First-principles data

* w-aluminum nitride, Ge_Al-Li_Al pair, charge 0, spin 1/2, about Cs symmetry, nucleus: Al with 4 N at 1.87 to 1.90 Å, 1.89 Å from the atom with the most spin: r²SCAN on HSE06 geometries quadrupole coupling constant CQ(²⁷Al) 4.29 MHz, Voronoi spin population of the atom -0.003 electrons
* theta-aluminum oxide, N_O-V_Al pair, charge -2, spin 1, on the Al site with 4 O at a mean 1.77 Å and the O site with 3 Al at a mean 1.83 Å, about Cs symmetry, nucleus: Al with 6 O at 1.81 to 2.08 Å, part of the defect, 6.33 Å from the atom with the most spin: r²SCAN on HSE06 geometries quadrupole coupling constant CQ(²⁷Al) -11.4 MHz, Voronoi spin population of the atom 0.000 electrons